{"compound": "WNi", "space_group": "No. 123", "method": "PBEsol", "remark": "without LO-TO splitting", "top zone-centre optical mode [1/cm]": 226}
{"compound": "Be4IrAl", "space_group": "No. 216", "method": "SevenNet-0+D3(BJ) (machine-learned potential)", "remark": "without LO-TO splitting", "top zone-centre optical mode [1/cm]": 833}
{"compound": "Cu3Zn2Al", "space_group": "Cmmm", "method": "PBEsol", "remark": "without LO-TO splitting", "top zone-centre optical mode [1/cm]": 304}
{"compound": "TiNb3Mo2C3", "space_group": "P3m1", "method": "MACE-MPA-0 (machine-learned potential)", "remark": "without LO-TO splitting", "top zone-centre optical mode [1/cm]": 541}